Computed values

With hybrid DFT (HSE06), we obtain for NbS in P-3m1, trigonal a density of states within about 0.4 eV of the Fermi level of 0.510 states/eV per atom.

With N12, we obtain for the neutral B interstitial (B_{i}) in Sc2ZrPd3 in P4/mmm, tetragonal (cell size N_atoms = 24) a density of states within about 0.4 eV of the Fermi level of 0.733 states/eV per atom.

Calculations on substitutional Hg on the In site (HgIn) in Pd3In in Pmmn, orthorhombic (1-in-8 replacement) with DFT (r2SCAN) yield a density of states within about 0.4 eV of the Fermi level of 0.482 states/eV per atom.

Calculations on a neutral vacant Si site (VSi) (site 3 of 4) in Ir3RhSi4 in Pm, monoclinic (cell size N_atoms = 32) with hybrid DFT (HSE06) yield a density of states within about 0.4 eV of the Fermi level of 0.289 states/eV per atom.

Calculations on CoNiZn2 in Fm-3m, cubic with DFT (PBEsol) yield a density of states within about 0.4 eV of the Fermi level of 0.838 states/eV per atom.

With DFT (r2SCAN), we obtain for a neutral vacant O site (VO) (site 3 of 4) in ordered HfTa0.5Nb0.5O4 in Cmm2, orthorhombic (cell size N_atoms = 24) (remark: doubtful: the average over energy may be far from the value at the Fermi level itself, and can even change the other way) a density of states within about 0.4 eV of the Fermi level of 0.317 states/eV per atom.

With MGGAC, we obtain for a neutral vacant Se site (VSe) (next to 3 Ti) in TiMo3Se2Te6 in P3m1, trigonal (cell size N_atoms = 36) (remark: doubtful: a reported test of magnetic order or of stability may not show what is said of it) a density of states within about 0.4 eV of the Fermi level of 0.169 states/eV per atom.

With vdW-DF3-opt2, we obtain for Ta substituting for Nb in NbRh2Pt in P4/mmm (1 in 8) a density of states within about 0.4 eV of the Fermi level of 0.585 states/eV per atom.

With r²SCAN-L, we obtain for anti-CdI2-type Ta2C a density of states within about 0.4 eV of the Fermi level of 0.252 states/eV per atom.

With DFT (r2SCAN), we obtain for substitutional Sb on the Sn site (SbSn) (site 1 of 8) in AuCuSn2 in P3m1, trigonal (1-in-24 replacement) a density of states within about 0.4 eV of the Fermi level of 0.334 states/eV per atom.

With DFT (r2SCAN), we obtain for a neutral vacant Pt site (VPt) in TiMo5PtAl in Pmm2, orthorhombic (cell size N_atoms = 32) a density of states within about 0.4 eV of the Fermi level of 0.894 states/eV per atom.

With DFT (r2SCAN), we obtain for a neutral Y-on-Co antisite in YCo4Ni8 in C2/m (26-atom cell) a density of states within about 0.4 eV of the Fermi level of 0.951 states/eV per atom, a spin polarisation near the Fermi level of -62.78 %, a net spin moment of the cell of 20.2 μB and a largest spin moment on one atom of 1.986 μB.